(11-20)-oriented PdFe surface (space group R-3m), 9.5-Å-thick slab by DFT (PBE) => DOS near EF (about ±0.2 eV) 0.902 states/eV per atom, spin polarization near EF -64.68 %, largest atomic spin magnetic moment 3.001 μ_B
rocksalt zirconium mononitride (space group Fm-3m), neutral missing N atom, supercell of 32 atoms by DFT (PBE) => DOS near EF (about ±0.4 eV) 0.360 states/eV per atom